Zn9Mg2Ca in C2/m, no. 12, Hg_Zn (site 2 of 3), 1 in 27 | HSE06 | substitutional energy: 0.13 eV
NiCaN in P4_2/mmc, no. 131, Mg_Ni, 1 in 8 | r²SCAN | substitutional energy: 0.55 eV
TiBaO3 in C222_1, no. 20, Pd_Ti (site 1 of 2), 1 in 6 | r²SCAN | substitutional energy: 8.92 eV
In4NP3 in Amm2, Ge substituting for In (next to 4 P), 1 in 16 | PET-OMat-S (machine-learned potential) | substitutional energy: -0.39 eV
Hg3ZnS2Se2 in Pmm2, Br substituting for Se, 1 in 8 | r²SCAN (remark: doubtful) | substitutional energy: 0.02 eV
ZrAgYS4 in Imma, no. 74, Bi_S (next to 1 Ag, 2 Y and 1 Zr), 1 in 16 | r²SCAN | substitutional energy: 4.10 eV
FeYSi in P4/nmm, no. 129, Zr_Y, 1 in 8 | r²SCAN | substitutional energy: -0.09 eV
Co7Ti4Ge3Si3 in R3m, no. 160, Ni_Co (12-fold site), 1 in 14 | LDA (remark: doubtful: it includes the strain energy of another functional's geometry) | substitutional energy: 0.19 eV
Ti3CoCu2S8 in R-3m, no. 166, Br_S (next to 1 Cu and 3 Ti), 1 in 16 | optPBE-vdW (remark: doubtful: it includes the strain energy of another functional's geometry) | substitutional energy: 0.35 eV
Au2Nb in P6/mmm, no. 191, Ge_Nb, 1 in 9 | HSE06 (remark: doubtful) | substitutional energy: 1.62 eV
Bi2Ge3O9 in P6_3/m, no. 176, Mn_Bi, 1 in 4 | r²SCAN | substitutional energy: -0.23 eV
AlPt5Si in P4/mmm, no. 123, Zn_Al, 1 in 4 | SOGGA11 (remark: doubtful) | substitutional energy: 1.79 eV
Cd2GeAs4 in Pnma, no. 62, Cu_Ge, 1 in 4 | AM05 (remark: doubtful: it includes the strain energy of another functional's geometry) | substitutional energy: 1.50 eV
Mo2GaC MAX phase in P63/mmc, Pd substituting for Ga, 1 in 8 | r²SCAN | substitutional energy: 0.52 eV
NiAs-type AlAs in P63/mmc, N substituting for As, 1 in 24 | PET-MAD-S 1.6 (machine-learned potential) | substitutional energy: -0.05 eV
Mo7CrN8 in P3m1, In substituting for Mo (site 3 of 3), 1 in 14 | PBEsol | substitutional energy: 4.28 eV